Crystal & Space group & Method & Remark & Formation energy [eV/atom] & experimental value \\
\hline
Co3PtGeSi3 & R3 & r2SCAN & doubtful: it includes the strain energy of another functional's geometry & -0.29 & - \\
rhombohedral trinickel disulfide (Ni$_{3}$S$_{2}$) & R32 & PBE & doubtful: it includes the strain energy of another functional's geometry & -0.36 & formation enthalpy = -202.9 kJ/mol (298 K) \\